DFT results

Within r2SCAN ΔSCF on r2SCAN+rVV10 geometries, a surface O atom (bonded to 4 La; 2.3 Å below the surface's top heavy atom) of fluorinated hexagonal La2O3(0001), with 15.0 F per nm² (remark: its lab check passed, but had no case like this; one of several forms of this termination; the surface is metastable, as it has a lower form; the substrate's O line converged slowly; a little less sure, as it converged slowly) is found to have an O 1s BE shift from the substrate signal of 0.19 eV and an O 1s final-state shift vs. the substrate line of 0.35 eV.
An O atom (neighbours Ga at 1.87 Å (which has 5 O), Zn at 1.87 Å (3 O), Zn at 1.93 Å (4 O)) in gallium zinc oxide (amorphous, 2 Ga per 1 Zn) (defect-free, quenched sample 2) was studied in HSE06 ΔSCF on r2SCAN geometries (remark: not checked against measurements; a learned potential made the glass), where its O 1s core-level binding energy shift relative to the O average in the defect-free film equals -0.51 eV.